Computed values

Task: estimate the r2SCAN meta-GGA result for Sr2Cu3ZnSb4 [P-4m2].
Answer: average imaginary part of the interband relative permittivity (800–2500 nm) 8.8

Q: What does r2SCAN meta-GGA give for monoclinic Ti8C4N3 [C2/m, monoclinic]?
A: The average imaginary part of the interband relative permittivity (800–2500 nm) is 30.

Q: What does r2SCAN meta-GGA give for trigonal YMgAlGe2 [P3m1, trigonal]?
A: The average imaginary part of the interband relative permittivity (800–2500 nm) is 9.6.

Q: What does r2SCAN+rVV10 give for tetragonal La2NiBi4 [P-4m2, tetragonal]?
A: The average imaginary part of the interband relative permittivity (800–2500 nm) is 29.

Task: estimate the r2SCAN meta-GGA result for TaV2C2 [R-3m].
Answer: average imaginary part of the interband relative permittivity (800–2500 nm) 33

Q: What does r2SCAN meta-GGA give for ScCo2Si4 [Pnma]?
A: The average imaginary part of the interband relative permittivity (800–2500 nm) is 20.

Task: estimate the r2SCAN meta-GGA result for MoNi3 [Pmmn].
Answer: average imaginary part of the interband relative permittivity (800–2500 nm) 45

Task: estimate the r2SCAN meta-GGA result for orthorhombic CaPtAl4 [Pmma, orthorhombic].
Answer: average imaginary part of the interband relative permittivity (800–2500 nm) 18